Calculated properties

Calculations on diffusion of interstitial chlorine in WN in Pm-3m, No. 221 (Cl on the N sublattice in equilibrium, displaced N ejected, ambient 1 bar HCl plus 1 bar H2, dilute-limit, compound formation neglected) with PBEsol + harmonic transition-state theory on rescaled r2SCAN geometries and vibrations (remark: not checked against measurements; the lowest interstitial has a host atom off its site, which may take a high barrier to reach; in the undisturbed crystal it would dissolve less, bind to vacancies much more strongly and perhaps move faster; one saddle of the network is mostly a move of host atoms, with an assumed prefactor; a lower path may have been missed) yield a common logarithm of the permeability coefficient in atoms per metre per second at 100 °C of -102.1, a common logarithm of the permeability coefficient in atoms per metre per second at 400 °C of -49.3 and a common logarithm of the permeability coefficient in atoms per metre per second at 800 °C of -24.8.
With RPBE + harmonic transition-state theory on rescaled r2SCAN geometries and vibrations, we obtain for O migration by the interstitial mechanism in RuTi in Pm-3m (under 1 bar each of H2O and H2, as if the solution stayed dilute and no compound formed) (remark: not checked against measurements) a common logarithm of the permeability coefficient in atoms per metre per second at 100 °C of -17.0, a common logarithm of the permeability coefficient in atoms per metre per second at 400 °C of -0.1 and a common logarithm of the permeability coefficient in atoms per metre per second at 800 °C of 7.8.
With r2SCAN+rVV10 + harmonic transition-state theory on rescaled r2SCAN geometries and vibrations, we obtain for diffusion of interstitial iodine in Pt in Fm-3m, No. 225 (kick-out path with I replacing Pt, in 1 bar HI + 1 bar H2, treated as a dilute solid solution with no compound precipitation) (remark: not checked against measurements; run without spin, though r2SCAN would give the crystal moments; the small cell strains the interstitial, raising its energy; the small cell strains the saddle, raising its energy; one saddle of the network is mostly a move of host atoms, with an assumed prefactor) a common logarithm of the permeability coefficient in atoms per metre per second at 100 °C of -91.7, a common logarithm of the permeability coefficient in atoms per metre per second at 400 °C of -42.9 and a common logarithm of the permeability coefficient in atoms per metre per second at 800 °C of -20.2.
Calculations on diffusion of interstitial bromine in ZrN in Fm-3m, No. 225 (Br on the N sublattice in equilibrium, displaced N ejected, ambient 1 bar HBr plus 1 bar H2, dilute-limit, compound formation neglected) with r2SCAN+rVV10 + harmonic transition-state theory on rescaled r2SCAN geometries and vibrations (remark: not checked against measurements; the small cell strains the interstitial, raising its energy; the small cell strains the saddle, raising its energy) yield a common logarithm of the permeability coefficient in atoms per metre per second at 100 °C of -148.1, a common logarithm of the permeability coefficient in atoms per metre per second at 400 °C of -74.6 and a common logarithm of the permeability coefficient in atoms per metre per second at 800 °C of -40.5.
With r2SCAN+rVV10 + harmonic transition-state theory on rescaled r2SCAN geometries and vibrations, we obtain for diffusion of interstitial phosphorus in HfN in Fm-3m, No. 225 (ground state P on a N site with the N atom pushed out, 1 bar P2, dilute limit, no compound formation) (remark: not checked against measurements; the small cell strains the interstitial, raising its energy; the small cell strains the saddle, raising its energy) a common logarithm of the permeability coefficient in atoms per metre per second at 100 °C of -96.1, a common logarithm of the permeability coefficient in atoms per metre per second at 400 °C of -45.3 and a common logarithm of the permeability coefficient in atoms per metre per second at 800 °C of -21.6.
With RPBE + harmonic transition-state theory on rescaled r2SCAN geometries and vibrations, we obtain for diffusion of interstitial sulfur in RhSi in Pnma, No. 62 (migration through the Si site with S kicking out its occupant, in the [010] direction of maximum diffusivity, 1 bar S2 atmosphere, extrapolated from infinite dilution without compound formation) (remark: not checked against measurements) a common logarithm of the permeability coefficient in atoms per metre per second at 100 °C of -41.2, a common logarithm of the permeability coefficient in atoms per metre per second at 400 °C of -15.1 and a common logarithm of the permeability coefficient in atoms per metre per second at 800 °C of -2.9.
With r2SCAN + harmonic transition-state theory, we obtain for diffusion of interstitial hydrogen in Ti3SiC2 in P6_3/mmc, No. 194 (over-barrier hopping only, fastest axis, (001) in-plane, in H2 at 1 bar, treated as a dilute solid solution with no compound precipitating) (remark: not checked against measurements) a common logarithm of the permeability coefficient in atoms per metre per second at 100 °C of 8.8, a common logarithm of the permeability coefficient in atoms per metre per second at 400 °C of 13.4 and a common logarithm of the permeability coefficient in atoms per metre per second at 800 °C of 15.6.
With r2SCAN + harmonic transition-state theory, we obtain for diffusion of interstitial argon in OsAl in Pm-3m, No. 221 (argon pressure of 1 bar, dilute limit assumed, ignoring compound formation) (remark: not checked against measurements; the small cell strains the interstitial, raising its energy; the small cell strains the saddle, raising its energy) a common logarithm of the permeability coefficient in atoms per metre per second at 100 °C of -160.6, a common logarithm of the permeability coefficient in atoms per metre per second at 400 °C of -82.2 and a common logarithm of the permeability coefficient in atoms per metre per second at 800 °C of -45.7.
With r2SCAN+rVV10 + harmonic transition-state theory on rescaled r2SCAN geometries and vibrations, we obtain for diffusion of interstitial chlorine in V in Im-3m, No. 229 (in 1 bar HCl + 1 bar H2, dilute limit assumed, compound phases excluded) (remark: not checked against measurements; run without spin, though r2SCAN would give the crystal moments) a common logarithm of the permeability coefficient in atoms per metre per second at 100 °C of -13.6, a common logarithm of the permeability coefficient in atoms per metre per second at 400 °C of 0.0 and a common logarithm of the permeability coefficient in atoms per metre per second at 800 °C of 6.5.
With r2SCAN+rVV10 + harmonic transition-state theory on rescaled r2SCAN geometries and vibrations, we obtain for diffusion of interstitial boron in TaN in P-62m, No. 189 (in its stable configuration B displaces N and occupies its site, along [001], where diffusion is fastest, B2H6 and H2 partial pressures of 1 bar each, dilute limit assumed, compound formation neglected) (remark: not checked against measurements; one saddle of the network is mostly a move of host atoms, with an assumed prefactor) a common logarithm of the permeability coefficient in atoms per metre per second at 100 °C of -59.7, a common logarithm of the permeability coefficient in atoms per metre per second at 400 °C of -20.5 and a common logarithm of the permeability coefficient in atoms per metre per second at 800 °C of -2.2.
With RPBE + harmonic transition-state theory on rescaled r2SCAN geometries and vibrations, we obtain for diffusion of interstitial nitrogen in TiSi2 in Cmcm, No. 63 (∥ [001] (fastest axis), P_NH3 = P_H2 = 1 bar, dilute behavior assumed, formation of compound phases excluded) (remark: not checked against measurements; an unconverged hop may be higher) a common logarithm of the permeability coefficient in atoms per metre per second at 100 °C of -16.8, a common logarithm of the permeability coefficient in atoms per metre per second at 400 °C of 1.2 and a common logarithm of the permeability coefficient in atoms per metre per second at 800 °C of 9.8.
Calculations on B migration by the interstitial mechanism in RuO2 in P42/mnm (in the fastest direction, along [001], under 1 bar each of B2H6 and H2, as if the solution stayed dilute and no compound formed) with r2SCAN+rVV10 + harmonic transition-state theory on rescaled r2SCAN geometries and vibrations (remark: not checked against measurements; run without spin, though r2SCAN would give the crystal moments; beyond the dilute limit, so only a formal value) yield a common logarithm of the permeability coefficient in atoms per metre per second at 100 °C of 38.3, a common logarithm of the permeability coefficient in atoms per metre per second at 400 °C of 33.5 and a common logarithm of the permeability coefficient in atoms per metre per second at 800 °C of 31.4.
With PBEsol + harmonic transition-state theory on rescaled r2SCAN geometries and vibrations, we obtain for diffusion of interstitial nitrogen in Ni2Al3 in P-3m1, No. 164 (along the fastest axis, parallel to the (001) plane, NH3 and H2 partial pressures of 1 bar each, dilute-solution approximation, compound formation neglected) (remark: not checked against measurements; the lowest interstitial has a host atom off its site, which may take a high barrier to reach; in the undisturbed crystal it would dissolve less, bind to vacancies more strongly and perhaps move faster; the barrier within one plane is at rougher settings; one hop wasn't confirmed by a DFT saddle, so a barrier may be higher; reaching this path from the most stable site may cost more) a common logarithm of the permeability coefficient in atoms per metre per second at 100 °C of -5.3, a common logarithm of the permeability coefficient in atoms per metre per second at 400 °C of 7.3 and a common logarithm of the permeability coefficient in atoms per metre per second at 800 °C of 13.4.
With RPBE + harmonic transition-state theory on rescaled r2SCAN geometries and vibrations, we obtain for F migration by the interstitial mechanism in TiC in Fm-3m (at rest F takes a site of C and pushes that atom out, under 1 bar of F2, as if the solution stayed dilute and no compound formed) (remark: not checked against measurements; one saddle of the network is mostly a move of host atoms, with an assumed prefactor; a lower path may have been missed; beyond the dilute limit, so only a formal value) a common logarithm of the permeability coefficient in atoms per metre per second at 100 °C of -27.4, a common logarithm of the permeability coefficient in atoms per metre per second at 400 °C of -6.6 and a common logarithm of the permeability coefficient in atoms per metre per second at 800 °C of 3.0.
Calculations on diffusion of interstitial oxygen in VC in Fm-3m, No. 225 (ground state O on a C site with the C atom pushed out, 1 bar O2, dilute limit, no compound formation) with r2SCAN+rVV10 + harmonic transition-state theory on rescaled r2SCAN geometries and vibrations (remark: not checked against measurements; run without spin, though r2SCAN would give the crystal moments; a lower path may have been missed) yield a common logarithm of the permeability coefficient in atoms per metre per second at 100 °C of -37.6, a common logarithm of the permeability coefficient in atoms per metre per second at 400 °C of -12.9 and a common logarithm of the permeability coefficient in atoms per metre per second at 800 °C of -1.3.
With RPBE + harmonic transition-state theory on rescaled r2SCAN geometries and vibrations, we obtain for diffusion of interstitial fluorine in VSi2 in P6_222, No. 180 (parallel to [001] (fastest direction), F2 pressure of 1 bar, dilute-solution approximation, ignoring compound precipitation) (remark: not checked against measurements; reaching this path from the most stable site may cost more) a common logarithm of the permeability coefficient in atoms per metre per second at 100 °C of -12.6, a common logarithm of the permeability coefficient in atoms per metre per second at 400 °C of 1.1 and a common logarithm of the permeability coefficient in atoms per metre per second at 800 °C of 7.4.
Calculations on O migration by the interstitial mechanism in V2AlC in P63/mmc (in the fastest direction, within the (001) plane, under 1 bar of O2, as if the solution stayed dilute and no compound formed) with r2SCAN + harmonic transition-state theory (remark: not checked against measurements; one saddle of the network is mostly a move of host atoms, with an assumed prefactor; beyond the dilute limit, so only a formal value) yield a common logarithm of the permeability coefficient in atoms per metre per second at 100 °C of 33.4, a common logarithm of the permeability coefficient in atoms per metre per second at 400 °C of 26.3 and a common logarithm of the permeability coefficient in atoms per metre per second at 800 °C of 23.1.
With PBEsol + harmonic transition-state theory on rescaled r2SCAN geometries and vibrations, we obtain for diffusion of interstitial fluorine in NbN in P-6m2, No. 187 (∥ [001] (fastest axis), P_HF = P_H2 = 1 bar, dilute behavior assumed, formation of compound phases excluded) (remark: not checked against measurements) a common logarithm of the permeability coefficient in atoms per metre per second at 100 °C of -67.9, a common logarithm of the permeability coefficient in atoms per metre per second at 400 °C of -29.9 and a common logarithm of the permeability coefficient in atoms per metre per second at 800 °C of -12.2.
With RPBE + harmonic transition-state theory on rescaled r2SCAN geometries and vibrations, we obtain for diffusion of interstitial fluorine in Ti2CN in I4_1/amd, No. 141 (in its stable configuration F displaces N and occupies its site, along [001], where diffusion is fastest, HF and H2 partial pressures of 1 bar each, dilute limit assumed, compound formation neglected) (remark: not checked against measurements; the lowest interstitial has a host atom off its site, which may take a high barrier to reach; in the undisturbed crystal it would dissolve less, bind to vacancies much more strongly and perhaps move faster; reaching this path from the most stable site may cost more) a common logarithm of the permeability coefficient in atoms per metre per second at 100 °C of -65.1, a common logarithm of the permeability coefficient in atoms per metre per second at 400 °C of -28.3 and a common logarithm of the permeability coefficient in atoms per metre per second at 800 °C of -11.2.
With r2SCAN+rVV10 + harmonic transition-state theory on rescaled r2SCAN geometries and vibrations, we obtain for diffusion of interstitial bromine in CoAl in Pm-3m, No. 221 (in 1 bar HBr + 1 bar H2, dilute limit assumed, compound phases excluded) (remark: not checked against measurements; run without spin, though r2SCAN would give the crystal moments; the small cell strains the interstitial, raising its energy; the small cell strains the saddle, raising its energy) a common logarithm of the permeability coefficient in atoms per metre per second at 100 °C of -138.0, a common logarithm of the permeability coefficient in atoms per metre per second at 400 °C of -69.0 and a common logarithm of the permeability coefficient in atoms per metre per second at 800 °C of -36.9.
With r2SCAN+rVV10 + harmonic transition-state theory on rescaled r2SCAN geometries and vibrations, we obtain for diffusion of interstitial phosphorus in Al in Fm-3m, No. 225 (in 1 bar PH3 + 1 bar H2, dilute limit assumed, compound phases excluded) (remark: not checked against measurements; the barrier differs much at the rougher settings that chose the path) a common logarithm of the permeability coefficient in atoms per metre per second at 100 °C of -13.0, a common logarithm of the permeability coefficient in atoms per metre per second at 400 °C of 2.9 and a common logarithm of the permeability coefficient in atoms per metre per second at 800 °C of 10.5.
Calculations on Ar migration by the interstitial mechanism in Ni2Si in Pnma (at rest Ar takes a site of Si and pushes that atom out, in the fastest direction, along [010], under 1 bar of Ar, as if the solution stayed dilute and no compound formed) with r2SCAN + harmonic transition-state theory (remark: not checked against measurements; the whole cell distorts with the interstitial, so it may depend much on the cell's size; the small cell strains the interstitial, raising its energy; the small cell strains the saddle, raising its energy; one hop wasn't confirmed by a DFT saddle, so a barrier may be higher; a lower path may have been missed; reaching this path from the most stable site may cost more) yield a common logarithm of the permeability coefficient in atoms per metre per second at 100 °C of -147.5, a common logarithm of the permeability coefficient in atoms per metre per second at 400 °C of -75.1 and a common logarithm of the permeability coefficient in atoms per metre per second at 800 °C of -41.4.
Calculations on diffusion of interstitial sulfur in Ta2N in P-31m, No. 162 (resting configuration: S substituting for N, displaced N atom pushed off its site, maximum-diffusivity direction within the (001) plane, P_S2 = 1 bar, dilute solution assumed, no compound formed) with RPBE + harmonic transition-state theory on rescaled r2SCAN geometries and vibrations (remark: not checked against measurements; the lowest interstitial has a host atom off its site, which may take a high barrier to reach; in the undisturbed crystal it would dissolve less, bind to vacancies more strongly and perhaps move faster; one saddle of the network is mostly a move of host atoms, with an assumed prefactor; reaching this path from the most stable site may cost more) yield a common logarithm of the permeability coefficient in atoms per metre per second at 100 °C of -39.8, a common logarithm of the permeability coefficient in atoms per metre per second at 400 °C of -14.5 and a common logarithm of the permeability coefficient in atoms per metre per second at 800 °C of -2.7.
With PBEsol + harmonic transition-state theory on rescaled r2SCAN geometries and vibrations, we obtain for Cl migration by the interstitial mechanism in Nb2N in P-31m (at rest Cl takes a site of N and pushes that atom out, in the fastest direction, within the (001) plane, under 1 bar of Cl2, as if the solution stayed dilute and no compound formed) (remark: not checked against measurements; the lowest interstitial has a host atom off its site, which may take a high barrier to reach; in the undisturbed crystal it would dissolve less, bind to vacancies more strongly and perhaps move faster; the small cell strains the saddle, raising its energy; reaching this path from the most stable site may cost more) a common logarithm of the permeability coefficient in atoms per metre per second at 100 °C of -46.7, a common logarithm of the permeability coefficient in atoms per metre per second at 400 °C of -18.4 and a common logarithm of the permeability coefficient in atoms per metre per second at 800 °C of -5.3.